First-principles data

SevenNet-0 (machine-learned potential) gives Cr1 Mg1 Ti2 (space group No. 123) a lowest optical phonon at the zone centre (negative if imaginary) of 147.3 cm⁻¹.